In6Sn(100) surface [C2/m], 11.2 Å thick film
functional: DFT-PBEsol
density of states within about 0.2 eV of the Fermi energy: 0.580 states/eV per atom

PdPt5Ge3 [Amm2], (010) surface, 17.3 Å film
functional: DFT-PBE
density of states within about 0.2 eV of the Fermi energy: 0.281 states/eV per atom

AuCuSn2 [P-3m1]
functional: DFT-PBEsol
density of states within about 0.2 eV of the Fermi energy: 0.325 states/eV per atom
mean Fermi speed: 11.52 10⁵ m/s

ordered Nb0.5Ta0.5C(110) surface [P4/mmm], 6.7 Å thick film
functional: DFT-PBEsol
density of states within about 0.2 eV of the Fermi energy: 0.409 states/eV per atom